r2SCAN+rVV10 gives monoclinic RbIClF (space group Cm, no. 8) a maximum M_2 (longitudinal acoustic mode) of 127.9 10⁻¹⁵ s³/kg and a Brillouin figure (n⁷p²/ρv)_max of 841.6 10⁻⁹ m² s/kg. PBEsol+D3 gives tetragonal DyBi2O4Br (space group P4/mmm, no. 123) a maximum M_2 (longitudinal acoustic mode) of 26.7 10⁻¹⁵ s³/kg.